Calculated properties

AM05 predicts that monoclinic ordered Ge1.5SnSi0.5N4 (space group Pm) (remark: doubtful: it includes the strain energy of another functional's geometry) has a formation energy from the elements of -0.05 eV/atom.